First-principles data

DFT-r2SCAN predicts that a defect pair of aluminum at the boron position and a nitrogen-on-boron antisite defect in h-BN (0 charge state, lattice parameters fixed at experimental values) (remark: such values missed their lab check, which had only other elements) has an initial-state B 1s BE shift vs. the perfect crystal (avg. of 2 atoms, 2.2 Å from defect center) of -0.15 eV, an initial-state B 1s BE shift vs. the perfect crystal (avg. of 2 atoms, 3.3 Å from defect center) of 0.06 eV, an initial-state B 1s BE shift vs. the perfect crystal (avg. of 2 atoms, 3.4 Å from defect center) of -0.34 eV, a B 1s EB(defective) − EB(pristine) in the initial-state picture for an atom 3.6 Å from the defect centre of 0.76 eV, a B 1s EB(defective) − EB(pristine) in the initial-state picture for an atom 3.7 Å from the defect centre of -0.06 eV and a B 1s EB(defective) − EB(pristine) in the initial-state picture for an atom 3.8 Å from the defect centre of -0.31 eV.